[DFT-PBEsol] ordered In0.8Ga0.2P (space group I-4, tetragonal): directional harmonic mean hole mass ⟨1/m_h*⟩⁻¹ = 0.137 m_0, Hill-averaged shear modulus G_H = 35.49 GPa, Hill-averaged Young's modulus = 91.05 GPa, C11 = 109.5 GPa, C12 = 45.78 GPa